DFT results

According to HSE03, the (110) face of Cs2GeBr6 (No. 225) (7.5 Å thick film) has a calculated direct band gap of 2.282 eV.

At the HSE06 level, the (11-20) surface of CsIrS2 (P63/mmc) (9.4 Å film) shows a calculated direct band gap of 1.404 eV.

At the HSE06 level, the (100) surface of FrNa2SbS4 (I-42m) (11.0 Å film) shows a calculated direct band gap of 3.345 eV.

According to BEEF-vdW, Rb2In2As2O (No. 12) has a calculated direct band gap of 0.891 eV.

According to TASK, CaAgSb (No. 62) has a calculated direct band gap of 0.808 eV.

According to r2SCAN, the (11-20) face of K4BeP2 (No. 166) (13.8 Å thick film) has a calculated direct band gap of 0.857 eV.

According to HSE12s, Cu2CrS4 (No. 121) has a calculated direct band gap of 1.429 eV and a harmonic average of the effective mass of holes over crystal directions of 0.676 m₀.

At the HSE06 level, the (100) face of Cd5STe4 (No. 44) (9.0 Å thick film) shows a calculated direct band gap of 2.255 eV.

At the HSE12s level, the (010) face of Rb5H3Cl2 (No. 12) (8.7 Å thick film) (remark: doubtful: the cells may differ in a second way, such as a distortion that only some of them made, so their differences needn't come from the stated change) shows a calculated direct band gap of 3.524 eV.

According to HSE06+D3, TiSn2S6 (No. 148) has a calculated direct band gap of 1.405 eV.

At the HISS+SOC level, the (11-20) surface of Hf2CN4 (P-3m1) (3.5 Å film) shows a calculated direct band gap of 3.132 eV.

At the LDA level, the (110) face of Cs2S (No. 62) (13.5 Å thick film) shows a calculated direct band gap of 1.373 eV.